Si(001)/SiO$_2$ system, Si dangling bond (backed by three Si, a model of the Pb1 centre) near the interface, 0.6 Å into the Si from interface 2, total charge 0, reaction: Si-H → bare Si + H in a nearby bond by HISS + transition-state theory with a kT/h prefactor (remark: one path at one site in one model; the same calculation in HSE06 missed its lab check) → log10(k$_{forward}$ [s⁻¹]), ZPE included, at 125 °C -23.1, log10(k$_{forward}$ [s⁻¹]), ZPE included, at 400 °C -8.2, log10 of the ZPE-corrected reverse rate constant in s⁻¹ at 125 °C 3.8, log10 of the ZPE-corrected reverse rate constant in s⁻¹ at 400 °C 7.8
V_O near the interfaces of SiO$_2$ on polar-terminated GaN, 6.1 Å into the amorphous SiO2 from interface 1, the Ga face, (0001), of GaN against SiO2, total charge 0, reaction: Si-Si + H2O → Si-OH + H-Si by HISS + transition-state theory with a kT/h prefactor (remark: one path at one site in one model; may include a change elsewhere in the stack; not checked against measurements) → log10(k$_{forward}$ [s⁻¹]), ZPE included, at 125 °C 1.7, log10(k$_{forward}$ [s⁻¹]), ZPE included, at 400 °C 6.5, log10 of the ZPE-corrected reverse rate constant in s⁻¹ at 125 °C -35.3, log10 of the ZPE-corrected reverse rate constant in s⁻¹ at 400 °C -15.4
vacant O site near the boundary between non-crystalline HfO$_2$ and non-crystalline InGa$_3$Zn$_2$O$_8$, 5.5 Å into the amorphous HfO2 from interface 2, total charge +1, reaction: H in the O vacancy → the vacancy + H on a nearby anion by HISS + transition-state theory with a kT/h prefactor (remark: one path at one site in one model; not checked against measurements) → log10(k$_{forward}$ [s⁻¹]), ZPE included, at 125 °C -16.5, log10(k$_{forward}$ [s⁻¹]), ZPE included, at 400 °C -4.2, log10 of the ZPE-corrected reverse rate constant in s⁻¹ at 125 °C 10.0, log10 of the ZPE-corrected reverse rate constant in s⁻¹ at 400 °C 11.4
Si_3≡Si• defect near the interface of SiO$_2$ on Si-strained Si$_{0.75}$Ge$_{0.25}$(001), 0.8 Å into the Si0.75Ge0.25 from interface 2, total charge 0, reaction: Si• + HF → Si-F + H by r²SCAN + transition-state theory with a kT/h prefactor (remark: one path at one site in one model; the released atom ends up bonded, not free; not checked against measurements) → log10(k$_{forward}$ [s⁻¹]), ZPE included, at 125 °C 2.2, log10(k$_{forward}$ [s⁻¹]), ZPE included, at 400 °C 6.8
•N=Si2 center near the interface of Si$_3$N$_4$ on Si(001), 1.6 Å into the amorphous Si3N4 from interface 2, total charge 0, reaction: N-H → bare N + H in a nearby bond by r²SCAN + transition-state theory with a kT/h prefactor (remark: one path at one site in one model; not checked against measurements) → log10(k$_{forward}$ [s⁻¹]), ZPE included, at 125 °C -22.8, log10(k$_{forward}$ [s⁻¹]), ZPE included, at 400 °C -8.0, log10 of the ZPE-corrected reverse rate constant in s⁻¹ at 125 °C 2.0, log10 of the ZPE-corrected reverse rate constant in s⁻¹ at 400 °C 6.7
regular C-C bond site near the 4H-SiC/SiO$_2$ interface (polar (0001)/(000-1) faces, model 4), 1.1 Å into the 4H-SiC from interface 1, the Si face, (0001), of 4H-SiC against SiO2, total charge 0, reaction: C-C + H2O → C-OH + H-C by r²SCAN+rVV10 + transition-state theory with a kT/h prefactor (remark: one path at one site in one model; not checked against measurements) → log10(k$_{forward}$ [s⁻¹]), ZPE included, at 125 °C -29.1, log10(k$_{forward}$ [s⁻¹]), ZPE included, at 400 °C -11.7, log10 of the ZPE-corrected reverse rate constant in s⁻¹ at 125 °C -8.1, log10 of the ZPE-corrected reverse rate constant in s⁻¹ at 400 °C 0.7
Si DB with three Si nearest neighbours near the interface of Si(001)/SiO$_2$/HfO$_2$, 0.6 Å into the Si from interface 4, the lower (001) face of Si against SiO2, total charge 0, reaction: Si• + H2O → Si-OH + H by RPBE + transition-state theory with a kT/h prefactor (remark: one path at one site in one model; the released atom ends up bonded, not free; not checked against measurements) → log10(k$_{forward}$ [s⁻¹]), ZPE included, at 125 °C 2.1, log10(k$_{forward}$ [s⁻¹]), ZPE included, at 400 °C 6.7, log10 of the ZPE-corrected reverse rate constant in s⁻¹ at 125 °C 4.8, log10 of the ZPE-corrected reverse rate constant in s⁻¹ at 400 °C 8.4
a regular Si-O bond near the interface of amorphous HfO2 on amorphous SiO2, 1.3 Å into the amorphous SiO2 from interface 1, total charge 0, reaction: Si-O + H2O → Si-OH + H-O by RPBE + transition-state theory with a kT/h prefactor (remark: one path at one site in one model; not checked against measurements) → log10(k$_{forward}$ [s⁻¹]), ZPE included, at 125 °C -32.7, log10(k$_{forward}$ [s⁻¹]), ZPE included, at 400 °C -13.8, log10 of the ZPE-corrected reverse rate constant in s⁻¹ at 125 °C -1.3, log10 of the ZPE-corrected reverse rate constant in s⁻¹ at 400 °C 4.7